Calculated properties

Compound & System & Theory & Remark & Result \\
\hline
tetragonal (P42/nmc) Hf0.5Zr0.5O2 with Nb on 12.5% of the cation sites and compensating vacancies on 3.12% of the cation sites & stress-free, one quasi-random Zr14Hf13Nb4O64 cell & hybrid DFT (HSE06) & the same calculation in r2SCAN+rVV10 missed its lab check; the tetragonal cell is distorted, and is tetragonal only on average; linear only in small fields & direction-averaged clamped-strain static permittivity 51.5; smallest principal value of ε$_{r}$^S (static) 20.5; intermediate principal clamped static permittivity ε^S 44.8; maximum principal value of the clamped static dielectric tensor (constant strain) 89.1 \\
tetragonal (P42/nmc) Hf0.5Zr0.5O2 with Ba on 6.25% of the cation sites and compensating vacancies on 3.12% of the O sites & clamped to the polar phase's (001) plane at -2% biaxial strain, in its own lowest orientation, one quasi-random Hf15Zr15Ba2O62 cell & DFT (PBEsol) & the same calculation in r2SCAN+rVV10 missed its lab check; the tetragonal cell is distorted, and is tetragonal only on average & direction-averaged clamped-strain static permittivity 27.9; static dielectric constant ε$_{33}$ along the film normal (fixed strain, 4-fold axis along the normal) 24.9; smallest principal value of ε$_{r}$^S (static) 24.1; intermediate principal clamped static permittivity ε^S 28.7; maximum principal value of the clamped static dielectric tensor (constant strain) 31.1 \\
monoclinic (P21/c) Hf0.5Zr0.5O2 & clamped to the polar phase's (001) plane at +1% biaxial strain, in its own lowest orientation, one quasi-random Hf16Zr16O64 cell & DFT-LDA & not checked against measurements & direction-averaged clamped-strain static permittivity 19.1; static permittivity normal to the film at fixed strain, with its long axis along the film's normal and its twofold axis in the film's plane 15.5; mean electronic dielectric constant 5.17; smallest principal value of ε$_{r}$^S (static) 15.3; intermediate principal clamped static permittivity ε^S 20.3; maximum principal value of the clamped static dielectric tensor (constant strain) 21.6 \\
monoclinic (P21/c) ZrO2 with Si on 6.25% of the cation sites, with the dopants filling adjacent cation planes in turn, normal to the polar phase's b axis & stress-free, Zr30Si2O64 cell & hybrid DFT (HSE06) & - & direction-averaged clamped-strain static permittivity 18.6; smallest principal value of ε$_{r}$^S (static) 15.9; intermediate principal clamped static permittivity ε^S 18.9; maximum principal value of the clamped static dielectric tensor (constant strain) 21.0 \\
P21/c ZrO$_{2}$ co-doped with 6.25% Al and 6.25% Gd on the cation sublattice, charge-compensated by vacancies on 3.12% of O sites & no applied stress, one SQS realization with cell contents Zr$_{28}$Al$_{2}$Gd$_{2}$O$_{62}$ & DFT (r2SCAN) & - & direction-averaged clamped-strain static permittivity 19.8; smallest principal value of ε$_{r}$^S (static) 17.6; intermediate principal clamped static permittivity ε^S 20.2; maximum principal value of the clamped static dielectric tensor (constant strain) 21.8 \\
Sc-doped tetragonal (P42/nmc) Hf$_{0.5}$Zr$_{0.5}$O$_{2}$ with Sc on 6.25% of cation sites and compensating vacancies on 1.56% of O sites & Hf$_{15}$Zr$_{15}$Sc$_{2}$O$_{63}$ SQS supercell, one configuration, matched to the polar phase's (111) plane at +2% biaxial strain, own lowest-energy orientation & DFT-LDA & the same calculation in r2SCAN+rVV10 missed its lab check; the tetragonal cell is distorted, and is tetragonal only on average & direction-averaged clamped-strain static permittivity 32.4; static ε^S$_{33}$ in the film frame, fourfold axis at ~55° to the film normal 25.4; smallest principal value of ε$_{r}$^S (static) 20.7; intermediate principal clamped static permittivity ε^S 31.7; maximum principal value of the clamped static dielectric tensor (constant strain) 45.0 \\
polar orthorhombic (Pca21) ZrO$_{2}$ with Ga on 6.25% of the cation sites and compensating vacancies on 1.56% of the O sites & (001) film, +3% biaxial strain, one Zr$_{30}$Ga$_{2}$O$_{63}$ SQS & DFT-LDA & not checked against measurements & direction-averaged clamped-strain static permittivity 29.8; through-thickness static dielectric constant at fixed strain 33.4; mean electronic dielectric constant 5.41; ε$_{11}$^S (static, a = long axis) 22.5; static dielectric tensor component ε$_{22}$ at constant strain 33.5; static dielectric constant along the polar c axis at fixed strain 33.4 \\
tetragonal (P42/nmc) ZrO2 with Pr on 6.25% of the cation sites and compensating vacancies on 1.56% of the O sites & stress-free, one quasi-random Zr30Pr2O63 cell & DFT (PBEsol) & the same calculation in r2SCAN+rVV10 missed its lab check & direction-averaged clamped-strain static permittivity 51.3; smallest principal value of ε$_{r}$^S (static) 22.2; intermediate principal clamped static permittivity ε^S 62.4; maximum principal value of the clamped static dielectric tensor (constant strain) 69.2 \\